{"formula": "monoclinic ZrO2", "sg": "P21/c", "case": "interstitial N, charge -1, on the O site with 3 Zr at 2.05 to 2.16 Å, atom: Zr with 1 N at 2.11 Å and 7 O at 2.12 to 2.32 Å, 2.1 Å from the defect", "xc": "HSE06 ΔSCF on r2SCAN geometries", "remark": "such values missed their lab check, which had only other elements", "Zr 3d binding energy shift with respect to the pristine bulk [eV]": -0.58}